Within HISS+SOC, Nb3CuAu2Zn6 [Cmmm] (-3.6% uniaxial strain along [010]) (remark: doubtful) is found to have a strain energy Es of 5.905 meV atom⁻¹.